crystal & case & functional & remark & BE(Al 2p3/2) relative to the Fermi edge with single-line experimental calibration [eV] & binding energy offset of the aluminum 2p3/2 photoemission peak from the substrate's own peak [eV] & Al 2p3/2 initial-state shift vs. the substrate line [eV] & final-state term of ΔE$_B$(Al 2p3/2) relative to the substrate peak [eV] \\
\hline
adsorbate-free Al (111) facet & surface Al atom (bonded to 7 Al, and to O of the adsorbate; 0.2 Å above the adsorbate-free surface's top heavy atom; one of 2 alike) beside intact adsorbed CO2, areal coverage of 0.91 per square nanometer & r2SCAN ΔSCF on r2SCAN+rVV10 geometries & its lab check passed, but had no case like this; at best metastable, as a reacted form is lower & 73.07 & 0.42 & 0.32 & 0.10 \\